DFT results

* Ni3TeO6 (P1): r²SCAN+U (remark: the magnetic order is undecided) magnetization M 0.0 Bohr magnetons per atom
* LaIr$_3$PtBe$_4$ (#129): DFT-r2SCAN formation enthalpy -0.7 eV atom⁻¹
* CaNi3Ge2 (P6/mmm): DFT-r2SCAN cell volume per atom 15 Å³/atom
* La$_2$NiPtO$_6$ (#148): DFT-r2SCAN largest atomic magnetic moment 1.57 μ_B, magnetization 0.00 T, ferromagnetic stabilization energy relative to the lowest competing magnetic order -12 meV per magnetic atom
* ZnHfN2 (Pna21): DFT-HSE06 calculated E$_{gap}$ 3.7 eV
* Rb$_3$YCl$_6$ (#84): r²SCAN+rVV10 cell volume per atom 30 Å³/atom
* RbNa$_2$Zn$_3$As$_3$ (#194): DFT-HSE06 calculated smallest direct gap 1.16 eV
* Na$_2$IrTl (#225): DFT-r2SCAN mass per unit volume 9.16 g/cc, formation energy ΔE$_{cp}$ relative to the most competing phases 549 meV atom⁻¹, atomization energy per atom 2.40 eV atom⁻¹, DOS at E$_F$ 0.24 per eV per atom
* KPF6 (Cmc21), start: r²SCAN: G₀W₀@r²SCAN minimum over k of E$_c$(k) − E$_v$(k) in r2SCAN-based G0W0 13.28 eV, ΔE$_g$ (direct minus fundamental, G0W0 from r²SCAN) 0.02 eV
* NaSbSe2 (C2/c): DFT-r2SCAN formation enthalpy -0.8 eV atom⁻¹
* Cs$_2$HfBr$_6$ (#164): r²SCAN+rVV10 mass per unit volume 4.97 g/cc, formation energy ΔE$_{cp}$ relative to the most competing phases 17 meV atom⁻¹, atomization energy per atom 3.81 eV atom⁻¹
* TiBr$_2$ (#164), double counting: following, kelvin: 600: PBEsol+DMFT at 600 K minimum of the magnetic-ion character at the VBM and at the CBM (DMFT, 0 if gapless or if the gap is set by a wide band) 92 %